Calculations on the homogeneous gas reaction in which WO(CH3)F3 and Al(CH3)3 swap ligands to yield WO(CH3)2F2 and Al(CH3)2F with PW6B95-D3(BJ)//ωB97X-D3(BJ) (remark: not checked against measurements) yield a Δ_rH(298 K) of -55.2 kJ/mol.